{"formula": "dimanganese boride", "sg": "#140", "case": "under biaxial strain of +3% in the (001) plane", "xc": "DFT (LDA)", "density of states within about 0.2 eV of the Fermi energy [states/eV per atom]": 0.790}
{"formula": "C₆H₁₀ClNPbS₂", "sg": "#2", "xc": "vdW-DF3-opt1", "remark": "doubtful: it includes the strain energy of another functional's geometry", "formation energy [eV atom⁻¹]": -0.2}
{"formula": "AgCu2VSe4", "sg": "P-42m", "xc": "optB88-vdW", "remark": "doubtful", "conduction-band effective mass [m₀]": 1.98}
{"formula": "LuGaSn₂", "sg": "#129", "xc": "DFT-r2SCAN", "lattice constant a [Å]": 4.388, "unit-cell edge length c [Å]": 9.481, "crystal density [g/cm3]": 8.770, "mean NN distance [Å]": 3.026}
{"formula": "Al₂SeS", "sg": "#8", "xc": "rev-vdW-DF2", "formation energy [eV atom⁻¹]": -0.8}
{"formula": "AgCu₃Au₃In", "sg": "#187", "case": "pressurized to 9 GPa", "xc": "DFT-PBEsol", "atomic volume [Å³/atom]": 15}
{"formula": "NaTaF6", "sg": "P42/mcm", "xc": "DFT-r2SCAN", "Hill-averaged shear modulus G_H [GPa]": 6.02, "Young's modulus E in the Hill approximation [GPa]": 16.97, "second-order elastic constant C11 [GPa]": 56.00, "second-order elastic constant C12 [GPa]": 23.58, "second-order elastic constant C13 [GPa]": 19.69}
{"formula": "TiNi₆As", "sg": "#123", "xc": "DFT-r2SCAN", "atomic volume [Å³/atom]": 11}
{"formula": "GeSi₇", "sg": "#166", "xc": "DFT-PBEsol", "atomic volume [Å³/atom]": 20}
{"formula": "AgCuBi₂O₂Se₂", "sg": "#115", "xc": "MACE-MPA-0 (machine-learned potential)", "remark": "without LO-TO splitting", "top zone-centre optical mode [1/cm]": 381}
{"formula": "Co₂Rh₅Pt", "sg": "#139", "xc": "PET-OMat-S (machine-learned potential)", "second-order elastic constant C44 [GPa]": 161.1, "Hill-averaged Poisson ratio": 0.247, "polycrystalline longitudinal elastic wave velocity v_l [km/s]": 5.351, "aggregate shear-wave velocity V_S [km/s]": 3.103, "elastic Debye temperature θ_D [K]": 429.6}
{"formula": "cubic perovskite BaFeO₃", "case": "uniaxial strain ε = -2.4% along [111]", "xc": "optPBE-vdW", "density of states within about 0.2 eV of the Fermi energy [states/eV per atom]": 0.249, "electron spin polarization in an energy window around E_F [%]": -23.62, "highest spin magnetic moment among all atomic sites [μB]": 2.829, "energy relative to the unstrained structure [meV/atom]": 6.352, "uniaxial tensile stress (negative in compression) [GPa]": -6.723}